| Crystal | Symmetry | Method | E_f [eV per atom] |
|---|---|---|---|
| MgCu₂F₈ | I422, no. 97 | hybrid DFT (HSE06) | -1.93 |